Simulation summary

B substituting Si at the Σ3 (111)[1-10] symmetric tilt GB in Fm3̄m fluorite NiSi2 (one solute atom per 0.88 nm²) was studied in r2SCAN (remark: not checked against measurements), where its energy change on moving the solute from a substitutional site in bulk NiSi2 to the most stable segregation site equals 0.04 eV.
Within r2SCAN, As in place of Si at the coincident-lattice interface between the Si-terminated (111) face of NiSi2 and the O-terminated (0001) face of α-quartz SiO2 (substituting on the most open Si site, one solute atom per 0.88 nm², matched at 7:4 surface cells, rotated by 19.1°, SiO2 strained by 2.4% and 2.4%) (remark: not checked against measurements; an idealized interface, with no sites tried inside the SiO2; the partner has distorted) is found to have an energy change on moving the solute from a substitutional site in bulk NiSi2 to the segregation site of -1.20 eV.